According to rev-vdW-DF2, SiH3SiH2 adsorbed on Ru/Si-terminated CsCl-type RuSi(110) precovered with 12.3 O per nm² (0.97 nm² cell) (remark: the surface itself rearranges; the layer rearranges into a lower form than its reference; the search may have missed a lower arrangement of the layer; may include a further rebuilding of the surface) has a Bader charge on the adsorbate (net) of 0.17 e, a work function shift upon adsorption of -0.29 eV and a highest harmonic wavenumber of the adsorbate of 2173 cm-1. According to r2SCAN+rVV10, SiH2Cl2 adsorbate on the clean (100) surface of nickel (non-dissociative adsorption, θ = 1.04 nm⁻²) (remark: at best metastable, as a reacted form is lower in r2SCAN+rVV10) has a Bader charge on the adsorbate (net, positive for electron loss) of -0.03 e, a Δφ upon adsorption of -1.09 eV and an absolute Hirshfeld spin moment of the adsorbate of 0.01 Bohr magnetons. According to rev-vdW-DF2, CH3CC* on Al/Rh-terminated RhAl(110) precovered with 4.9 AlCl/nm² (1.01 nm² of surface per periodic cell) has a Bader charge on the adsorbate (net) of -0.65 e, a work function shift upon adsorption of -0.43 eV and a highest harmonic wavenumber of the adsorbate of 3004 cm-1. According to rev-vdW-DF2, N(CH3)2 on the Ni/Si-terminated NiSi(010) surface (b < a < c setting) has a Bader charge on the adsorbate (net) of -0.74 e, a change in work function due to adsorption of one adsorbate per 1.16 nm² of -0.76 eV and a highest harmonic wavenumber of the adsorbate of 3000 cm-1. At the rev-vdW-DF2 level, H on tetragonal WSi2(112), Si-terminated and precovered with 4.8 CH3 fragments/nm² (1.24 nm² of surface per periodic cell) shows a Bader charge on the adsorbate (net) of -0.32 e, a work function shift upon adsorption of -0.03 eV and a highest harmonic wavenumber of the adsorbate of 1874 cm-1. According to rev-vdW-DF2, atomically adsorbed hydrogen on Cl-covered TaSi2(10-12) (Si-terminated, initial Cl coverage 5.2 per nm²) (1.53 nm² of surface per periodic cell) has a Bader charge on the adsorbate (net) of -0.61 e, a work function shift upon adsorption of 0.07 eV and a highest harmonic wavenumber of the adsorbate of 1984 cm-1. At the rev-vdW-DF2 level, SiH3 adsorbed on Si-terminated NbSi2(10-12) precovered with 13.7 Si per nm² (1.53 nm² cell) (remark: the layer has a lower arrangement that the search missed) shows a Bader charge on the adsorbate (net) of 0.09 e, a work function shift upon adsorption of -0.13 eV and a highest harmonic wavenumber of the adsorbate of 2156 cm-1. According to r2SCAN+rVV10, (benzene)(1,3-cyclohexadiene)ruthenium adsorbed on Ru(0001), with a quarter layer of O in hcp hollows (2×2) (coverage 0.99 per nm², intact) (remark: partly dissociated, with a bond stretched by over 18%; at best metastable, as a reacted form is lower in r2SCAN+rVV10) has a Bader charge on the adsorbate (net, positive for electron loss) of 0.41 e. According to rev-vdW-DF2, adsorbed H on F-precovered (10.1 nm⁻²) Si-terminated RhSi(011) of MnP type (cell axes ordered b < a < c) (1.58 nm² of surface per periodic cell) (remark: the surface itself rearranges; the layer rearranges into a lower form than its reference; the layer has a lower arrangement that the search missed; may include a further rebuilding of the surface) has a Bader charge on the adsorbate (net) of -0.10 e, a work function shift upon adsorption of -0.01 eV and a highest harmonic wavenumber of the adsorbate of 1389 cm-1. According to r2SCAN+rVV10, InMe3 adsorbed on AlN(10-10), with one NH2 on each top Al and one H on each top N (non-dissociative adsorption, θ = 1.08 nm⁻²) has a Bader charge on the adsorbate (net, positive for electron loss) of -0.09 e and a vacuum level shift upon adsorption of 0.87 eV. At the r2SCAN+rVV10 level, Hf(NMe2)4 adsorbed on bare TiC(100) (coverage 0.82 per nm², intact) shows a Bader charge on the adsorbate (net, positive for electron loss) of -0.11 e and a Δφ upon adsorption of -0.82 eV. According to rev-vdW-DF2, atomic H coadsorbed with 12.6 preadsorbed NH per nm² on Mo(321) (1.11 nm² of surface per periodic cell) has a Bader charge on the adsorbate (net) of -0.39 e, a work function shift upon adsorption of -0.03 eV and a highest harmonic wavenumber of the adsorbate of 1335 cm-1. At the rev-vdW-DF2 level, Ru(cyclo[CH2CHCHCHCHCH])(C6H6) adsorbed on Al/Ru-terminated RuAl(110) (remark: an adsorbate's ring lies on the surface, and has nearly left its metal) shows a Bader charge on the adsorbate (net) of -1.68 e, a change in work function due to adsorption of one adsorbate per 1.77 nm² of -0.86 eV and a highest harmonic wavenumber of the adsorbate of 3086 cm-1. At the r2SCAN+rVV10 level, hexafluoroacetylacetone (enol) adsorbed on α-cristobalite SiO2(101) with 4.9 F per nm² (non-dissociative adsorption, θ = 0.61 nm⁻²) shows a Bader charge on the adsorbate (net, positive for electron loss) of 0.00 e and a vacuum level shift upon adsorption of -0.26 eV. According to rev-vdW-DF2, CH3CHC adsorbed on the Al/Cu-terminated (001) surface of η2-CuAl, indexed with b < c < a has a Bader charge on the adsorbate (net) of -1.33 e, a change in work function due to adsorption of one adsorbate per 1.23 nm² of 0.03 eV and a highest harmonic wavenumber of the adsorbate of 2989 cm-1. According to r2SCAN+rVV10, SF6/Si0.5Ge0.5(100)-p(2×2), bare surface, buckled dimers (non-dissociative adsorption, θ = 0.82 nm⁻²) (remark: one random arrangement of the alloy; at best metastable, as a reacted form is lower in r2SCAN+rVV10) has a Bader charge on the adsorbate (net, positive for electron loss) of -0.05 e and a vacuum level shift upon adsorption of -0.11 eV. At the r2SCAN+rVV10 level, SiF4 on GaN(0001) terminated by a 3:1 mix of NH2 and NH3 on the top Ga atoms (non-dissociative adsorption, θ = 0.95 nm⁻²) (remark: the slab has an unscreened polarization field) shows a Bader charge on the adsorbate (net, positive for electron loss) of -0.04 e and a vacuum level shift upon adsorption of 0.16 eV. According to rev-vdW-DF2, N(CH3)2 adsorbed on Al-terminated Al3Ta(110) precovered with 8.6 O per nm² (1.4 nm² of surface per periodic cell) (remark: the surface itself rearranges; the layer rearranges into a lower form than its reference; the search may have missed a lower arrangement of the layer) has a Bader charge on the adsorbate (net) of -0.83 e, a work function shift upon adsorption of -0.38 eV and a highest harmonic wavenumber of the adsorbate of 3059 cm-1. According to rev-vdW-DF2, Sc(N(CH3)2)3 adsorbed on Al/Sc-terminated Al3Sc(111) precovered with 10.3 H per nm² (2.03 nm² of surface per periodic cell) (remark: the surface itself rearranges) has a Bader charge on the adsorbate (net) of -0.16 e, a work function shift upon adsorption of -0.37 eV and a highest harmonic wavenumber of the adsorbate of 3002 cm-1. At the r2SCAN+rVV10 level, Ti(NMe2)4 adsorbed on bare Cu2O(111) (non-dissociative adsorption, θ = 0.81 nm⁻²) (remark: partly dissociated, with a bond stretched by over 18%) shows a Bader charge on the adsorbate (net, positive for electron loss) of 0.17 e and a vacuum level shift upon adsorption of -1.15 eV. At the rev-vdW-DF2 level, Mo(cyclo[CCHCHCHCH]) adsorbed on Si-terminated Mo3Si(110) precovered with 20.7 Si per nm² (1.35 nm² of surface per periodic cell) (remark: the surface itself rearranges; the layer rearranges into a lower form than its reference; an adsorbed state may be short-lived; the layer is metastable) shows a Bader charge on the adsorbate (net) of -0.42 e, a work function shift upon adsorption of -0.54 eV and a highest harmonic wavenumber of the adsorbate of 3147 cm-1. At the rev-vdW-DF2 level, HCOOH on the (111) surface of iridium precovered with 2.9 PF3 species per nm² (1.03 nm² of surface per periodic cell) shows a Bader charge on the adsorbate (net) of 0.03 e, a work function shift upon adsorption of -0.51 eV and a highest harmonic wavenumber of the adsorbate of 3017 cm-1. According to rev-vdW-DF2, HfCp2(NH)Cl2 adsorbed on Hf/N-terminated HfN(100) has a Bader charge on the adsorbate (net) of -1.47 e, a change in work function due to adsorption of one adsorbate per 1.54 nm² of 0.07 eV and a highest harmonic wavenumber of the adsorbate of 3385 cm-1. According to r2SCAN+rVV10, SF6 on fluorinated wurtzite ZnO(10-10) with 11.9 F/nm² (non-dissociative adsorption, θ = 0.75 nm⁻²) (remark: the surface is metastable, as it has a lower form) has a Bader charge on the adsorbate (net, positive for electron loss) of -0.02 e and a vacuum level shift upon adsorption of -0.16 eV.